Simulation summary

DFT-r2SCAN gives ordered GaAs0.5P0.5 (#26) a volume per atom of 21 Å³ per atom.